| formula | symmetry | system | functional | remark | result |
|---|---|---|---|---|---|
| monoclinic AlGa7P8 | #6 | neutral P vacancy (site 3 of 6), calculated in a cell of 32 atoms | r²SCAN | - | average displacement of first-nearest-neighbor atoms away from the defect site -0.144 Å; maximum atomic displacement in the host lattice 0.576 Å |
| tetragonal Cu3Sr2Se2O2 | #139 | neutral Cu vacancy (4-fold site), calculated in a cell of 36 atoms | SG4 | doubtful: a missing or small moment may come from starting with too little spin, or none | density of states within about 0.4 eV of the Fermi energy 0.303 states/eV per atom |
| tetragonal Al2NiNb | #119 | Cd substituting for Al (site 2 of 2), 25% Cd doping | r²SCAN | - | unit-cell parameter a 3.872 Å; cell parameter along the c axis 8.092 Å; mean dopant–neighbour distance over the 12 closest atoms 2.788 Å; relative change in volume per atom 4.364 % |
| γ-Ti3O5 | C2/c | Bi substituting for Ti (site 1 of 2), 1 in 12 | r²SCAN | - | ΔE_sub 5.93 eV |
| WFe2Al | P4/mmm | (110) surface, 8.1 Å film | HSEsol | - | density of states within about 0.2 eV of the Fermi energy 0.259 states/eV per atom |
| SrRh4P3 | P4/mmm | - | HSE06 | - | density of states within about 0.4 eV of the Fermi energy 0.259 states/eV per atom |
| C15 TiCo2 | Fd-3m | Nb substituting for Co, 1 in 16 | r²SCAN+rVV10 | - | ΔE_sub 0.57 eV |
| tetragonal Al4PtIr3 | #123 | neutral H at an interstitial site, calculated in a cell of 32 atoms | optB88-vdW | - | density of states within about 0.4 eV of the Fermi energy 0.212 states/eV per atom |
| tetragonal Pd6HfTi | #123 | - | r²SCAN | - | density of states within about 0.4 eV of the Fermi energy 0.679 states/eV per atom |
| Co2Cu5 | I4/mmm | (110) surface, 8.8 Å film | r²SCAN+rVV10 | - | density of states within about 0.2 eV of the Fermi energy 0.505 states/eV per atom; spin polarisation near the Fermi level -39.40 %; max. atomic spin moment ms 2.017 Bohr magnetons |
| MgHgS2 | R-3m | (11-20) surface, 7.9 Å film | HSE06 | - | EA 3.55 eV |
| TiRh5Ga4 | P4/mmm | (110) surface, 6.2 Å film | HSE12s | - | calculated band gap 0.00 eV |